Simulation summary

compound	symmetry	method	result
AuSi2P3	Imm2	PBEsol	softest optical mode frequency at q = 0 (negative if unstable) 41.95 cm-1
Li2CaPbBr6	R3	r2SCAN	mean atomic volume 29.0 Å3/atom